Calculated properties

* Al3Sc [Pm-3m], randomly distributed Ga_Al substitutional defects, concentration 8% on the aluminum sublattice, 5.8 per 100 sites overall: DFT-PBEsol typical distance from Ga to the nearest Ga 3.31 Å, typical distance from Ga to the nearest Sc 2.85 Å, typical distance from Ga to the nearest Al 2.87 Å, typical distance from Sc to the nearest Sc 4.04 Å, typical distance from Sc to the nearest Al 2.87 Å, typical distance from Al to the nearest Al 2.87 Å